Simulation summary

formula	case	method	remark	molecular adsorption energy (negative if bound) [eV]
OH-terminated amorphous SiO2 (4.1 OH nm⁻²)	RuO4 adsorbed on a full inhibitor layer of 1,2,4-triazole (bound by triazole + OH* → C2H2N3* + H2O; 3.4 per nm²), less one molecule per cell,, 1.45 nm² supercell	HSE06-D3(BJ)//r²SCAN+rVV10	not checked against measurements; one patch of a glass that a learned potential made; the slab has a lower form	-0.55